Calculated properties

We ran AM05 on NiSi [#5] and found that its calculated electronic band gap is 0.0 eV. In the lab, NiSi (Pnma) shows a band gap of 0 eV (metallic, no gap). When Hg2Mg2S3Se [#160] is calculated with rSCAN (remark: doubtful: it includes the strain energy of another functional's geometry), the ΔH_f is -0.9 eV atom⁻¹. When ZnGeSb [#164] is calculated with PET-MAD-S 1.6 (machine-learned potential) (remark: without LO-TO splitting), the maximum zone-center phonon frequency (no LO-TO splitting) is 240 1/cm. We ran evGW@r2SCAN on Bi4Te4SeS [#10] (-2.25% uniaxial strain along [010], other dimensions held) and found that its calculated electronic band gap is 0.7 eV. We ran PBEsol on Nb2CoO6 [#12] and found that its softest optical mode frequency at q = 0 (negative if unstable) is -82.68 1/cm. When Ni2Pd2CoFe5 [#123] (+2% biaxial strain in the (001) plane) is calculated with PBEsol, the length of lattice vector a is 2.649 Å, the cell length c is 17.02 Å, the mass per unit volume is 9.288 g/cc, the average nearest-neighbor distance ⟨d_NN⟩ is 2.510 Å, the minimum first-shell distance around Fe is 2.417 Å and the maximum distance from Fe to its first-shell neighbors is 2.649 Å. We ran HSE03 on a two-dimensional structure of PbFI and found that its effective mass of electrons is 0.31 m_e. We ran LDA on a two-dimensional structure of GaIn3Te4 (+1.5% uniaxial strain along a shortest lattice vector, other dimensions held) and found that its directionally averaged hole effective mass (harmonic mean) is 2.511 m_e. We ran r2SCAN on CoCaF6 [#166] and found that its ΔH_f is -2.7 eV atom⁻¹. We ran MN15 on BSe [Fmm2] and found that its calculated minimum direct band gap is 5.625 eV. We ran r2SCAN on Ni2In3Bi [Fmm2] and found that its density of states N(E) averaged over approximately E_F ± 0.2 eV is 0.482 states/eV per atom. We ran M08-HX on Al2In4Sb3As3 [#115] (+2.4% biaxial strain in the (001) plane, other dimensions held) and found that its strong optical absorption onset E_onset at 10 μm⁻¹ is 3.223 eV, its spectral reflectance at 589 nm is 24.44 %, its real refractive index (589 nm) is 2.955, its real refractive index (193 nm) is 3.257 and its k (193 nm) is 3.196. When CoIrFe4Si2 [#115] is calculated with r2SCAN, the elastic stiffness c13 is 197.3 GPa, the elastic stiffness c33 is 282.7 GPa, the elastic stiffness c44 is 142.2 GPa, the highest spin magnetic moment among all atomic sites is 2.935 μB, the Poisson's ratio from the Hill-averaged bulk and shear moduli is 0.321 and the aggregate compressional wave velocity V_P is 6.041 km s⁻¹. We ran r2SCAN on Pd3Ga2 [P-3m1] and found that its average volume per atom is 16 A^3/atom. When SnAg3F7 [#160] is calculated with PET-MAD-S 1.6 (machine-learned potential), the softest optical mode frequency at q = 0 (negative if unstable) is 57.91 1/cm. When C14H10N4O4 [#2] (-2.4% uniaxial strain along [100]) is calculated with HSE06+D3(BJ), the calculated electronic band gap is 4.2 eV.